[r2SCAN+rVV10] otherwise H-covered Si(001)-2×1, reaction Br* + H* → HBr(g) (recombinative desorption) at facing atoms of two dimer rows (Si-Br and Ge-H), 2.36 nm² cell (remark: its k-points omit Γ, so the gap may be too wide): calculated electronic gap of the thin slab model with its surface states prior to the reaction step = 1.97 eV, calculated thin-slab band gap including surface states after the reaction and removal of any gaseous product = 1.02 eV
[HSE06-D3(BJ)//r2SCAN+rVV10] hydroxylated monoclinic HfO2(-111), with 2.3 terminal OH and 2.3 bridging OH per nm², reaction O-H* + O-Mg(OH)* → (O)2Mg* + H2O (condensation; following O-H* + MgCp2 → O-Mg(C5H5)* + CpH and then O-Mg(C5H5)* + H2O → O-Mg(OH)* + CpH; the grafted Mg is bonded to two O and one OH of the surface), calculated in a cell of 1.31 square nanometers: calculated electronic gap of the thin slab model with its surface states prior to the reaction step = 5.83 eV, highest occupied level of the slab relative to the vacuum level before the reaction = -7.28 eV, slab LUMO energy relative to vacuum before the reaction step = -1.45 eV, calculated band gap of the thin slab at the transition state (surface states included) = 5.35 eV, calculated thin-slab band gap including surface states after the reaction and removal of any gaseous product = 4.85 eV, vacuum-aligned highest occupied eigenvalue of the slab in the final state without any gas-phase product = -6.56 eV
[HSE06-D3(BJ)//r2SCAN+rVV10] (101) face of α-cristobalite (SiO2) bearing 4.9 single silanols (≡Si–OH) per square nanometre, reaction B-O-H* + Sn(NMe2)4 → B-O-Sn(NMe2)3* + HNMe2 (next cycle's ligand exchange; following O-H* + BCl3 → O-BCl2* + HCl and then O-BCl2* + H2O → O-BCl(OH)* + HCl and then O-BCl(OH)* + H2O → O-B(OH)2* + HCl; the grafted B is bonded to one O of the surface), calculated in a cell of 1.63 square nanometers: calculated electronic gap of the thin slab model with its surface states prior to the reaction step = 7.70 eV, highest occupied level of the slab relative to the vacuum level before the reaction = -8.98 eV, slab LUMO energy relative to vacuum before the reaction step = -1.28 eV, calculated band gap of the thin slab at the transition state (surface states included) = 4.55 eV, calculated thin-slab band gap including surface states after the reaction and removal of any gaseous product = 4.63 eV, vacuum-aligned highest occupied eigenvalue of the slab in the final state without any gas-phase product = -6.01 eV